formula & symmetry & system & theory & remark & local magnetic moment on the Re atom in charge state -1, within its PAW sphere [μ_B] & local magnetic moment on the Re atom in charge state -2, within its PAW sphere [μ_B] & local magnetic moment on the Re atom in charge state -4, within its PAW sphere [μ_B] \\
\hline
ordered Hf0.5Zr0.5O2 & P-1 & rhenium incorporated on the zirconium sublattice (Re_Zr), alloy with an ordered atomic arrangement & DFT (r2SCAN) & the spin is unsure & 1.77 & 0.95 & 0.87 \\